Calculated properties

We ran r2SCAN meta-GGA on tetragonal RhCo<sub>3</sub>Ni<sub>2</sub>Ga<sub>6</sub> (I4/mmm) (remark: doubtful) and found that its c<sub>44</sub> is 102.8 GPa, its Poisson's ratio (Hill) is 0.316, its longitudinal sound velocity v<sub>l</sub> (polycrystalline) is 5.462 km s⁻¹, its S-wave velocity of the polycrystalline material is 2.834 km s⁻¹ and its Debye temperature derived from elastic moduli is 409.9 K.
We ran r2SCAN+D3(BJ) on tetragonal CuScTe<sub>2</sub> (P-4m2) and found that its hole effective mass (harmonic mean over directions) is 0.616 m₀, its modulus of rigidity (Hill average) is 12.89 GPa, its modulus of elasticity (Hill average) is 32.11 GPa and its Poisson's ratio (Hill) is 0.246.
When tetragonal ordered Mg<sub>0.5</sub>Cd<sub>0.5</sub>SnSb<sub>2</sub> (I-4) is calculated with HISS, the effective mass of electrons is 0.06 m₀.
When tetragonal Ni<sub>3</sub>Cd (I4/mmm) (antiferromagnetic order between adjacent (100) planes) is calculated with BEEF-vdW (remark: doubtful: the run may have ended in a false, metastable or unconverged electronic or spin state), the electronic DOS in a window of about ±0.4 eV centered on the Fermi energy is 1.300 states/eV per atom and the highest spin moment of any atom is 0.381 μB.
We ran r2SCAN meta-GGA on trigonal Ni<sub>2</sub>Cu<sub>7</sub>Sn<sub>3</sub> (P3m1) (at 10 gigapascals) and found that its lattice constant a is 4.167 Å, its lattice parameter c is 10.27 Å, its density is 9.877 g/cc, its mean distance to the closest neighbouring atom is 2.530 Å, its shortest Sn–neighbor distance in the first coordination shell is 2.513 Å and its maximum first-shell bond length around tin is 3.020 Å.
We ran MS1 on tetragonal Cd<sub>2</sub>GeSe<sub>4</sub> (I-4) (remark: doubtful: it includes the strain energy of another functional's geometry) and found that its relative energy vs. the Aem2 polymorph is -67.96 meV/atom.
We ran SCAN+rVV10 on orthorhombic Al<sub>5</sub>As<sub>3</sub>Se<sub>3</sub> (Pmm2) (at 2 gigapascals) and found that its calculated direct band gap is 1.516 eV.
When rhombohedral Ti<sub>2</sub>Al<sub>3</sub>Ir<sub>3</sub> (R-3m) is calculated with PET-OMat-S (machine-learned potential) (remark: without LO-TO splitting), the highest-frequency Γ mode without LO–TO splitting is 377 cm^-1.
We ran HSE06 hybrid DFT on Rb2TeSeS4 (P1) and found that its effective mass of electrons is 0.90 m₀.
We ran MACE-MPA-0 (machine-learned potential) on Fe14CoNi (I4/mmm) (+2% biaxial strain in the (001) plane) and found that its total energy per atom referenced to zero strain is 7.522 meV/atom and its average in-plane stress (tensile positive) is 5.059 GPa.
When CdSiP2 (I-42d) is calculated with evGW0@PBEsol, the calculated energy band gap is 1.89 eV. In experiments on CdSiP2 (I-42d), the band gap is 2.2 eV (chalcopyrite, 0 K).
When tetragonal Cs<sub>2</sub>MgSnSe<sub>4</sub> (I-42m) is calculated with r2SCAN-L, the volume per atom is 33.2 Å3/atom.